{"compound": "the gas-phase dissociative electron attachment e⁻ + Rh(thd) → Rh⁻ + thd", "system": "thd: 2,2,6,6-tetramethyl-3,5-heptanedionato", "method": "ωB97M-V//ωB97X-D3(BJ)", "remark": "not checked against measurements; a ground state's spin is unsure; spin-contaminated; an atom's spin-orbit lowering may be too small", "thermochemical onset at 0 K [eV]": 2.53}
{"compound": "hydroxylated α-cristobalite SiO2(101) with 4.9 single silanols per nm²", "system": "reaction O-H* + Cu(dmap)2 → O-Cu(dmap)* + Hdmap (first ligand exchange; dmap = 1-dimethylamino-2-propoxo), cell cross-section 1.63 nm² parallel to the surface", "method": "transition-state theory on RPBE//r²SCAN+rVV10", "remark": "r2SCAN+rVV10 missed its lab check on barriers; the products lie above the transition state", "common logarithm of the rate constant in s⁻¹ for the adsorbed reactant to cross the barrier at 100 °C": 10.6}
{"compound": "dissociation of adsorbed NH3 into adsorbed NH2 and H on NH-precovered Ru(0001) (5.9 NH per nm²)", "system": "1.02 nm² of surface per periodic cell", "method": "harmonic transition-state theory on optB88-vdW//rev-vdW-DF2", "remark": "the same calculation in rev-vdW-DF2 missed its lab check on clean surfaces' barriers; the layer rearranges into a lower form than its reference", "log10 of the reverse rate constant in s⁻¹ at 300 °C, per site at unit coverages": 2.8}
{"compound": "parallel bilayer of BN in Ab Ab stacking", "system": "in-plane lattice strained +1% along both axes, site letters run upward, cations lowercase and anions uppercase", "method": "LDA", "remark": "not checked against measurements", "energy relative to Ab Bc stacking [meV per unit cell]": 27.52, "distance from the top atomic plane of the lower layer to the bottom atomic plane of the upper layer [Å]": 3.591}
{"compound": "hydroxylated monoclinic ZrO2(-111), with 4.5 bridging OH per nm²", "system": "reaction [C4H10O3P]H* + MoO2Cl2 → [C4H10O3P]MoO2Cl* + HCl at a full inhibitor layer of butylphosphonic acid (bound by BuPO3H2 + OH* → PC4H10O3* + H2O; 4.5 per nm²), 1.33 nm² cell", "method": "r²SCAN+rVV10", "remark": "not checked against measurements; an unconfirmed saddle; the reference layer relaxed to a lower form", "transition-state energy relative to the separated reactants [eV]": 0.24, "ΔE‡ (from the adsorbed state) [eV]": 0.77}
{"compound": "CaPtIn2", "space_group": "Cmcm, #63", "system": "r2SCAN-relaxed structure, a < c < b", "method": "PBEsol", "areal ballistic conductance for transport normal to the (001) plane [×10¹⁵ S/m²]": 0.555, "areal ballistic conductance for transport normal to the (100) plane [×10¹⁵ S/m²]": 0.502, "areal ballistic conductance for transport normal to the (010) plane [×10¹⁵ S/m²]": 0.373, "areal ballistic conductance for transport normal to the (110) plane [×10¹⁵ S/m²]": 0.489, "areal ballistic conductance for transport normal to the (101) plane [×10¹⁵ S/m²]": 0.507, "areal ballistic conductance for transport normal to the (011) plane [×10¹⁵ S/m²]": 0.525}
{"compound": "amorphous In-Ga-Zn oxide (In:Ga:Zn = 1:3:6)", "system": "O atom (of a hydroxyl; neighbours Ga at 1.99 Å (which has 4 O), Zn at 2.03 Å (4 O), Zn at 2.15 Å (4 O); H at 0.969 Å; 0.97 Å from the defect) at interstitial H (charge +1; as a hydroxyl; nearest metals Ga at 2.4 Å, Zn at 2.4 Å, Zn at 2.6 Å, Ga at 3.2 Å and Zn at 3.4 Å)", "method": "r²SCAN with a full core hole", "remark": "such values missed their lab check; a learned potential made the glass", "O K-edge XANES onset shift (same atom, with defect minus without) [eV]": 1.56, "O K-edge absorption centroid shift relative to the same atom without the defect [eV]": 0.69}
{"compound": "CHNH(ads) → CH(ads) + NH(ads) on RuAl(100) with Al termination", "method": "harmonic transition-state theory on rev-vdW-DF2", "remark": "this method missed its lab check on barriers", "log10 of the rate constant of the forward reaction in s⁻¹ at 200 °C": 0.6, "log10 of the rate constant of the forward reaction in s⁻¹ at 300 °C": 2.8, "log10 of the rate constant of the forward reaction in s⁻¹ at 400 °C": 4.4, "log10 of the reverse rate constant in s⁻¹ at 300 °C, per site at unit coverages": 5.4}
{"compound": "Ir_2 on ML 1T-PtSe2", "method": "r²SCAN+rVV10", "remark": "this method missed its lab check; reactions weren't searched for, so a lower one may exist", "energy of the surface-bond-breaking configuration relative to the lowest-energy intact configuration [eV]": -1.83}
{"compound": "wurtzite GaN containing 16.7 at.% scandium relative to total cations", "system": "(0001) film, biaxial strain ε = 0%, one quasi-random cation arrangement in a Ga40Sc8N48 cell", "method": "r²SCAN+rVV10", "crystal volume per cation-sublattice site [Å³]": 23.54, "c/a lattice parameter ratio": 1.606, "average internal cell parameter u, in units of c": 0.3805, "(σxx + σyy)/2 with z along the plane normal, tensile positive [GPa]": 0.0}
{"compound": "bare W(110)", "system": "reaction HfCp2Cl2 → C10H9Cl2Hf* + H* (by C-H scission; HfCp2Cl2 = dichlorobis(cyclopentadienyl)hafnium) at a full inhibitor layer of acetylacetone (enol) (bound by Hacac → C5H7O2* + ½ H2; 2.7 per nm²), 1.48 nm² cell", "method": "r²SCAN+rVV10", "reacting C–H bond distance at the saddle point [Å]": 1.47, "reacting H–W bond distance at the saddle point [Å]": 2.34, "reacting C–W bond distance at the saddle point [Å]": 2.32}
{"compound": "aqueous oxidation of the Si-Si bond of Si(OH)-Si under the dimer of a nine-atom cage cut from Si(100) and capped with H (a cluster model of silicon) by peracetic acid", "system": "stepwise oxidation mechanism, 3 additional explicit waters, etchant concentration 1 mol/L", "method": "ωB97M-V/SMD//B3LYP-D4", "remark": "this method missed its lab check", "ΔG(separated reactants → reactant complex) at 25 °C [kJ/mol]": 14.3, "Gibbs free energy of the first transition state (Si-O bond formation and 2 H transfers) relative to the separated reactants at 25 °C [kJ/mol]": 78.4, "ΔG(INT) vs. separated reactants (adduct, 25 °C) [kJ/mol]": 72.1, "Gibbs free energy change from the free reactants to the second transition state (Si–O bond forms as the Si–Si and O–O bonds break) at 25 °C [kJ/mol]": 78.2, "Gibbs energy ΔG of the post-reactive complex relative to the reactants at infinite separation (25 °C) [kJ/mol]": -499.2}
{"compound": "the gas-phase dissociative ionization e⁻ + BBr → B⁺ + Br + 2 e⁻", "method": "PBE0-D3(BJ)//ωB97X-D3(BJ)", "remark": "not checked against measurements", "thermochemical onset at 0 K [eV]": 13.05}
{"compound": "Si(100)-(2×1) with the dangling bond of each dimer atom saturated by H", "system": "band of the bend of SiH bonded to three Si (10 modes per cell) at the reacting site before the step Si-H* + MoCl5 → Si-MoCl4* + HCl, cell covering 1.2 square nanometres", "method": "r²SCAN+rVV10", "intensity-weighted average harmonic wavenumber [cm-1]": 621, "vibrational wavenumber in the harmonic approximation with hydrogen exchanged for deuterium [cm-1]": 459}
{"compound": "indium gallium oxide (amorphous, 1 In per 2 Ga)", "system": "O atom (bonded to 1 In and 2 Ga at 1.85 to 2.09 Å), no defects, quench #2", "method": "r²SCAN with semicore states", "remark": "such values missed their lab check; a learned potential made the glass", "nuclear quadrupole coupling constant C_Q of ¹⁷O [MHz]": 5.90}
{"compound": "gaseous Mo(CO)5(PF3)", "system": "name: pentacarbonyl(trifluorophosphine)molybdenum", "method": "binary-encounter-Bethe (BEB) theory on Hartree-Fock orbitals with an ωB97M-V threshold", "remark": "not checked against measurements; its ionization threshold is unsure; Hartree-Fock's electronic state may differ from DFT's", "electron-impact ionisation rate coefficient for Maxwellian electrons at kT = 2 eV [m³/s]": 5.9e-16, "electron-impact ionisation rate coefficient for Maxwellian electrons at kT = 3 eV [m³/s]": 3.8e-15, "electron-impact ionisation rate coefficient for Maxwellian electrons at kT = 5 eV [m³/s]": 2.2e-14, "electron-impact ionisation rate coefficient for Maxwellian electrons at kT = 10 eV [m³/s]": 1.2e-13}
{"compound": "the aqueous cleavage of the Si-N bond of Si(OH)2F-NHSiH3 (a cluster model of silicon nitride) by HF with H3O⁺", "system": "3 further explicit waters, etchant at 1 mol/L, its parts already together, associative path", "method": "r²SCAN-D4/SMD//B3LYP-D4", "remark": "this method missed its lab check", "ΔG(separated reactants → reactant complex) at 25 °C [kJ/mol]": 25.9, "ΔG at 25 °C from the separated reactants to the first transition state (Si–F bond formation with hydrogen transfer) [kJ/mol]": 36.9, "ΔG(INT) vs. separated reactants (adduct, 25 °C) [kJ/mol]": -25.4, "relative free energy of TS2 at 25 °C (Si-N cleavage, separated reactants taken as zero) [kJ/mol]": -6.7, "Gibbs energy ΔG of the post-reactive complex relative to the reactants at infinite separation (25 °C) [kJ/mol]": -62.8}
{"compound": "Σ5 (210)[001] symmetric tilt grain boundary in rutile TiO2", "method": "r2SCAN", "remark": "may depend on the cell's size; a lower structure may exist", "closest O-O contact distance [Å]": 2.48, "smallest O-Ti interatomic separation [Å]": 1.81, "closest Ti-Ti contact distance [Å]": 2.83}
{"compound": "amorphous InGaZnO_x (In/Ga/Zn molar ratio 2/1/2)", "system": "O atom (of a hydroxyl; neighbours In at 2.21 Å (which has 6 O), In at 2.32 Å (6 O), In at 2.34 Å (5 O); H at 0.993 Å; 0.99 Å from the defect) at interstitial H (charge +1; as a hydroxyl; nearest metals In at 2.5 Å, Ga at 2.7 Å, In at 2.7 Å, In at 2.9 Å and Ga at 2.9 Å)", "method": "r2SCAN", "remark": "not checked against measurements; a learned potential made the glass; without the cell's charged background, about 0.2 eV higher per unit of positive charge; with the core hole its sign may differ", "initial-state contribution to the O 1s binding energy shift from the average over O atoms in the defect-free film [eV]": 1.00, "initial-state O 1s core-level binding energy shift relative to the same atom in the defect-free structure [eV]": 0.93}
{"compound": "isolated slab with 4 metal-atom layers built from bulk P42/nmc Hf0.5Zr0.5O2 in the (101) orientation", "system": "clean slab, Hf and Zr on alternating planes, indexed to a 3.6 × 3.6 × 5.2 Å bulk cell", "method": "r²SCAN+rVV10", "remark": "not checked against measurements", "average bond length of 3-fold coordinated O at the surface with the lower vacuum level [Å]": 2.23, "average Bader charge of O bonded to 3 cations at the surface with the lower vacuum level [e]": -1.34, "average bond length of 4-fold coordinated O at the surface with the lower vacuum level [Å]": 2.20, "average Bader charge of O bonded to 4 cations at the surface with the lower vacuum level [e]": -1.33}
{"compound": "gas-phase reaction AlMe2(dmae) → AlMe2 + dmae", "system": "dmae: 2-dimethylaminoethoxo", "method": "CCSD(T)//PBE0-D3(BJ)", "remark": "not checked against measurements", "bond dissociation energy at 298 K (as an enthalpy) [kJ/mol]": 589.4}
{"compound": "4H-SiC", "space_group": "P63mc", "system": "B on Si's site next to P on Si's site, in its lowest form at each charge", "method": "r2SCAN", "remark": "not checked against measurements", "relaxation volume in charge state 0 [Å³]": -8.9, "strain derivative of the formation energy in charge state 0 under tensile biaxial strain in the (001) plane [meV/%]": 235, "strain sensitivity of the defect formation energy under [100] uniaxial tensile stress, signed minimum over orientations (q = 0) [meV/%]": 92, "dE_f/dε for uniaxial stress ∥ [100] (ε > 0 in tension, q = 0, max. over orientations) [meV/%]": 95}
{"compound": "Ga substituting for one Ni atom at a depth of 0.7 Å in Si-terminated NiSi2(111)", "system": "Ga moves off-site on relaxation", "method": "rev-vdW-DF2", "vertical position of Ga above the clean surface's outermost atoms [Å]": 0.94, "off-centre displacement of the gallium atom [Å]": 1.66, "r(Ga–nearest Si) [Å]": 2.48, "net Bader charge of Ga [e]": 0.24, "maximal displacement magnitude among host atoms [Å]": 0.16}
{"compound": "an adatom of F on free-standing monolayer SnO", "method": "r²SCAN+rVV10", "remark": "such values missed their lab check", "transition level ε(−2/−1) measured from the VBM [eV]": 4.07, "transition level ε(−2/−1) measured down from the CBM [eV]": -0.65, "absolute (-1/-2) transition level (vacuum level = 0) [eV]": -1.78, "transition level ε(−1/+1) measured from the VBM [eV]": 1.12, "transition level ε(−1/+1) measured down from the CBM [eV]": 2.30, "absolute (+1/-1) transition level (vacuum level = 0) [eV]": -4.73}